We ran GGA-PBEsol on tetragonal potassium niobate and found that its wavenumber of the lowest-lying optical phonon at the Brillouin zone centre (negative if imaginary) is -113.0 cm^-1, its ε_∞ (isotropic average) is 5.803, its isotropically averaged refractive index n(λ → ∞) is 2.409 and its optical birefringence (extraordinary minus ordinary) is -0.218. Experiment gives KNbO3 (Amm2) an electronic permittivity of 4.69 and a refractive index of 2.33 (at 633 nm). Experiment gives KNbO3 (orthorhombic, Amm2) a size of the birefringence of 0.1323 (single crystal, at 1064 nm).
When Ga2ScInN4 (#160) is calculated with GGA-PBEsol, the V/N is 10.7 Å^3/atom.
When YScBN3 (#107) is calculated with GGA-PBEsol, the density is 4.423 g cm⁻³, the average nearest-neighbor distance is 1.661 Å, the a is 3.435 Å, the lattice parameter c is 11.88 Å and the ⟨d⟩ from the B site to its 6 NNs is 2.113 Å.
We ran r2SCAN meta-GGA on MoAs (I41md) (on the lattice of TaAs) and found that its mean density of states in a window of roughly ±0.2 eV centred on E_F is 0.720 states/eV per atom and its average electron speed at the Fermi level is 3.383 10⁵ m/s.